Computed values

r2SCAN meta-GGA run on SrMgAg2In2 (space group #164), applied [1-100]–[0001] shear of +4.5% finished: mean distance to the nearest neighbour = 2.911 Å, shortest distance from Ag to its first shell of neighbours = 2.759 Å, longest distance from Ag to its first shell of neighbours = 3.086 Å
r2SCAN meta-GGA run on Sr2AuBi (space group Fm-3m), on the lattice of Sr2AuSb finished: mean distance to the nearest neighbour = 3.413 Å, mean distance from the Bi site to its 8 nearest neighbours = 3.413 Å
r2SCAN meta-GGA run on GeSi2 (space group #164), +1% equibiaxial strain in (0001), other strain components zero finished: mean distance to the nearest neighbour = 2.384 Å, shortest distance from Si to its first shell of neighbours = 2.350 Å, longest distance from Si to its first shell of neighbours = 2.414 Å
r2SCAN meta-GGA run on Ru2CuNi (space group #99), at the lattice parameters of Ru2PtNi finished: mean distance to the nearest neighbour = 2.601 Å, mean distance from the Cu site to its 12 nearest neighbours = 2.668 Å
GGA-PBEsol run on PdAuIn (space group #74), at the lattice parameters of NiAuIn finished: mean distance to the nearest neighbour = 2.610 Å, mean distance from the Pd site to its 10 nearest neighbours = 2.639 Å
r2SCAN meta-GGA run on Mg3Zn2Cu (space group #65), at the lattice parameters of Mg3Au2Cu finished: mean distance to the nearest neighbour = 2.764 Å, mean distance from the Zn site to its 14 nearest neighbours = 2.986 Å
r2SCAN meta-GGA run on Fe5Ga (space group C2/m), +2.4% uniaxial strain along [010], other dimensions held finished: mean distance to the nearest neighbour = 2.468 Å, shortest distance from Fe to its first shell of neighbours = 2.456 Å, longest distance from Fe to its first shell of neighbours = 2.973 Å
r2SCAN meta-GGA run on K2Al2Se3Te (space group #5), at the lattice parameters of Ag2Al2Se3Te finished: mean distance to the nearest neighbour = 2.501 Å, mean distance from the K site to its 4 nearest neighbours = 3.075 Å
r²SCAN+D3(BJ) run on NbS2IBr (space group #2), at the lattice parameters of NbSe2IBr finished: mean distance to the nearest neighbour = 2.448 Å, mean distance from the S site to its first shell of neighbours = 2.017 Å
r2SCAN meta-GGA run on ZnBeSe2 (space group #122), applied [110]–[001] shear of +4.5% finished: mean distance to the nearest neighbour = 2.280 Å, shortest distance from Zn to its first shell of neighbours = 2.430 Å, longest distance from Zn to its first shell of neighbours = 2.460 Å
r2SCAN meta-GGA run on Hg4ZnS2Te3 (space group R3m), on the lattice of Cd4ZnS2Te3 finished: mean distance to the nearest neighbour = 2.631 Å, mean distance from the Hg site to its 4 nearest neighbours = 2.698 Å
HSE06 hybrid DFT run on BaSrAgBi (space group #216), +4.5% equibiaxial strain in (111), other strain components zero finished: mean distance to the nearest neighbour = 3.561 Å, shortest distance from Ag to its first shell of neighbours = 3.537 Å, longest distance from Ag to its first shell of neighbours = 3.734 Å
HSE06 hybrid DFT run on InAl4SbAs4 (space group #160), +1% equibiaxial strain in (11-20), other strain components zero finished: mean distance to the nearest neighbour = 2.513 Å, shortest distance from Sb to its first shell of neighbours = 2.611 Å, longest distance from Sb to its first shell of neighbours = 2.683 Å
r2SCAN meta-GGA run on Mo7Ir (space group #200), at the lattice parameters of Ta7Ir finished: mean distance to the nearest neighbour = 2.667 Å, mean distance from the Mo site to its first shell of neighbours = 3.011 Å
r2SCAN meta-GGA run on InAl3P4 (space group #215), at the lattice parameters of InAl3As4 finished: mean distance to the nearest neighbour = 2.486 Å, mean distance from the P site to its 4 nearest neighbours = 2.504 Å
HSE06 hybrid DFT run on Mg2Hg2S3Se (space group #160), at the lattice parameters of Mg2Cd2S3Se finished: mean distance to the nearest neighbour = 2.502 Å, mean distance from the Hg site to its 4 nearest neighbours = 2.577 Å